Simulation summary

Crystal, Space group, Case, Theory, Remark, Result
PtRh(101) surface, P4/nmm, 10.2 Å film, r²SCAN, doubtful, DOS within ~0.2 eV of EF 1.641 states/eV per atom
Ir3HfSc2, P4/mmm, -, r²SCAN, -, enthalpy of formation -1.11 eV atom⁻¹